Computed values

HfO2/SiO2 on strained Si0.5Ge0.5(001) with the in-plane lattice constant of Si, mean line of the regular Si atoms inside the amorphous SiO2 on the channel's lower face in a stack | PBEsol ΔSCF on HSE06 geometries (remark: one small model of the interface; the alloy is an ordered stand-in; includes this model's interface dipole) | EB(Si 2p) vs. Si0.5Ge0.5 VBM, calibrated on one measured line 103.63 eV
SiO2 on 4H-SiC(0001) and (000-1), mean line of the regular Si atoms inside the 4H-SiC in a stack | r2SCAN ΔSCF on HSE06 geometries (remark: one small model of the interface) | silicon 2p photoelectron binding energy Eb below the 4H-SiC valence-band top, calibrated to one experimental reference line 99.57 eV